formula & system & functional & remark & result \\
\hline
amorphous phase of In-Ga-Zn-O with 3:1:1 cation stoichiometry & In atom (bonded to 6 O; 3.94 Å from the defect) at interstitial H (charge -1; as a hydroxyl; nearest metals Ga at 2.4 Å, Ga at 2.4 Å, In at 3.0 Å, In at 3.0 Å and Zn at 3.3 Å) & LAK on r²SCAN geometries & such values missed their lab check, which had only other elements; a learned potential made the glass; metals trap two of the electrons, and in HSE06 such forms are almost never as stable as charge +1; includes a lasting rearrangement of the glass & quadrupole coupling C_Q of ¹¹⁵In 199 MHz \\
amorphous phase of In-Ga-Zn-O with 3:2:1 cation stoichiometry & In atom (bonded to 6 O at 2.11 to 2.36 Å), no defects, quench #5 & r2SCAN & such values missed their lab check, which had only other elements; a learned potential made the glass & quadrupole coupling C_Q of ¹¹⁵In 131 MHz; field-gradient asymmetry η 0.40 \\
amorphous In-Ga mixed oxide with a molar In-to-Ga ratio of 2:1 & In atom (bonded to 7 O at 2.12 to 2.52 Å), no defects, quench #4 & r2SCAN & such values missed their lab check, which had only other elements; a learned potential made the glass & quadrupole coupling C_Q of ¹¹⁵In 284 MHz; field-gradient asymmetry η 0.43 \\
amorphous In-Ga mixed oxide with a molar In-to-Ga ratio of 1:2 & In atom (with a share of the trapped electrons; neighbours O at 2.13, 2.15, 2.16 and 2.18 Å; nearest metal Ga at 2.55 Å; 2.09 Å from the defect) at an O vacancy (charge 0; the missing O was bonded to 2 In and 1 Ga; nearest metals Ga at 1.4 Å, In at 2.1 Å, In at 2.5 Å, Ga at 2.9 Å and Ga at 3.3 Å) & r2SCAN & such values missed their lab check, which had only other elements; a learned potential made the glass; the sign means little, as η is near 1 & quadrupole coupling C_Q of ¹¹⁵In 245 MHz; field-gradient asymmetry η 0.97 \\
amorphous In-Zn mixed oxide with a molar In-to-Zn ratio of 2:1 & In atom (bonded to 6 O at 2.08 to 2.29 Å), no defects, quench #3 & HSE06 on r²SCAN geometries & such values missed their lab check, which had only other elements; a learned potential made the glass & quadrupole coupling C_Q of ¹¹⁵In -160 MHz \\
amorphous In-Zn mixed oxide with a molar In-to-Zn ratio of 5:1 & In atom (bonded to 5 O; 3.75 Å from the defect) at interstitial H (charge +1; as a hydroxyl; nearest metals In at 2.6 Å, In at 2.7 Å, In at 2.8 Å, In at 2.9 Å and In at 3.1 Å) & r2SCAN & such values missed their lab check, which had only other elements; a learned potential made the glass & quadrupole coupling C_Q of ¹¹⁵In 213 MHz; field-gradient asymmetry η 0.47 \\
amorphous phase of In-Ga-Zn-O with 10:1:1 cation stoichiometry & In atom (bonded to 6 O; 3.81 Å from the defect) at an O vacancy (charge +2; the missing O was bonded to 2 In and 1 Zn; nearest metals Zn at 1.9 Å, In at 2.2 Å, In at 2.3 Å, In at 3.2 Å and In at 3.5 Å) & HSE06 on r²SCAN geometries & such values missed their lab check, which had only other elements; a learned potential made the glass & quadrupole coupling C_Q of ¹¹⁵In 210 MHz \\
amorphous phase of In-Ga-Zn-O with 4:1:1 cation stoichiometry & In atom (bonded to 5 O; to 4 O without the defect; 2.70 Å from the defect) at an O vacancy holding two H (charge +2; as one H on metal and a hydroxyl; the missing O was bonded to 4 In; nearest metals In at 2.1 Å, In at 2.3 Å, In at 2.5 Å, In at 2.6 Å and Ga at 3.3 Å) & HSE06 on r²SCAN geometries & such values missed their lab check, which had only other elements; a learned potential made the glass; the sign means little, as η is near 1 & quadrupole coupling C_Q of ¹¹⁵In 292 MHz \\
amorphous In-Zn mixed oxide with a molar In-to-Zn ratio of 1:2 & In atom (bonded to 6 O; 3.69 Å from the defect) at an O vacancy holding two H (charge 0; as two H on metals; the missing O was bonded to 2 In and 2 Zn; nearest metals In at 2.1 Å, Zn at 2.2 Å, Zn at 2.4 Å, In at 2.8 Å and Zn at 3.0 Å) & HSE06 on r²SCAN geometries & such values missed their lab check, which had only other elements; a learned potential made the glass; includes a lasting rearrangement of the glass; the sign means little, as η is near 1 & quadrupole coupling C_Q of ¹¹⁵In -205 MHz \\
amorphous InGaZnO$_{4}$ generated with a cooling rate of 3 K/ps & In atom (bonded to 6 O; 3.87 Å from the defect) at interstitial H (charge -1; as a hydroxyl; nearest metals Ga at 2.4 Å, Ga at 2.4 Å, Zn at 2.6 Å, Ga at 3.2 Å and Ga at 3.3 Å) & HSE06 on r²SCAN geometries & such values missed their lab check, which had only other elements; a learned potential made the glass; it may ionize in a larger cell; metals trap two of the electrons, and in HSE06 such forms are almost never as stable as charge +1 & quadrupole coupling C_Q of ¹¹⁵In -267 MHz \\
amorphous phase of In-Ga-Zn-O with 2:1:3 cation stoichiometry & In atom (bonded to 5 O; 2.72 Å from the defect) at an O vacancy holding two H (charge +2; as one H on metal and a hydroxyl; the missing O was bonded to 1 Ga and 3 Zn; nearest metals Zn at 1.9 Å, Zn at 2.0 Å, Zn at 2.3 Å, Ga at 3.1 Å and Zn at 3.4 Å) & LAK on r²SCAN geometries & such values missed their lab check, which had only other elements; a learned potential made the glass & quadrupole coupling C_Q of ¹¹⁵In 233 MHz \\
amorphous In-Ga oxide (In:Ga = 3:1) & In atom (bonded to 5 O at 2.06 to 2.25 Å), defect-free, quenched sample 6 & HSE06 on r²SCAN geometries & such values missed their lab check, which had only other elements; a learned potential made the glass & quadrupole coupling C_Q of ¹¹⁵In 240 MHz \\